DFT results

According to rMS-RPBEl, LiICl2 [P63/mmc] has a ΔEf of -0.88 eV atom⁻¹.